near-surface diffusion of N away from the bulk in Si/Ti-terminated TiSi(210), axes b < c < a, 1.0 N atoms/nm², from its most stable site 2.15 to 4.3 Å deep to that up to 2.15 Å deep by BEEF-vdW on rescaled rev-vdW-DF2 geometries (remark: not checked against measurements) -> overall electronic energy barrier (w/o ZPVE) 0.77 eV
bixbyite diindium trioxide, Mo_In–V_In center, at In sites with 6 O neighbors (average 2.19 Å) and 6 O neighbors (average 2.19 Å), spin moment 1 μB in the +3 charge state and 0 μB in the +2 charge state by HSE06 + one-dimensional multiphonon theory (remark: one charge is never the lowest (negative U); a lower electronic state was found; other routes probably dominate; such values missed their lab check badly, and real capture can be far faster) -> electron capture cross-section σn at 300 K via direct multiphonon emission, defect charge q = +3 before capture 2.4e-15 cm², electron capture cross-section σn at 150 K via direct multiphonon emission, defect charge q = +3 before capture 5e-15 cm², electron capture cross-section σn at 450 K via direct multiphonon emission, defect charge q = +3 before capture 1.5e-15 cm², direct multiphonon rate coefficient for electron capture at T = 300 K into the defect with initial charge q = +3 5.9e-08 cm³/s, Eσ for electron capture near 300 K, initial charge state q = +3 -0.03 eV
layered Ruddlesden-Popper perovskite Sr4Zr3O10, monodomain P21/c phase under (001) epitaxial strain of 0%, referred to ideal Ruddlesden-Popper axes a ≤ b, fixed-strain response at 0 K by DFT (LDA) (remark: not checked against measurements; the Ruddlesden-Popper cell can't hold tilts that may lower it) -> average static permittivity ⟨εs⟩ 27.4, static relative permittivity along the film normal 21.1, εa(0) 30.5, total (electronic + ionic) dielectric constant along b 30.5, εc(0) 21.1
reaction Co(tmeda)Cl2(g) + 5/3 Al(CH3)3(g) → CoAl(s) + 2/3 AlCl3(g) + 9/2 C2H4(g) + 2 HCN(g) + 11/2 H2(g), tmeda: tetramethylethylenediamine by optB88-vdW//rev-vdW-DF2 (remark: this method missed its lab check, putting depositions too far uphill) -> ΔE_elec of reaction 5.34 eV, reaction free energy at 200 °C with each gas at 1 bar -2.35 eV, reaction free energy at 300 °C with each gas at 1 bar -3.65 eV, reaction free energy at 400 °C with each gas at 1 bar -4.95 eV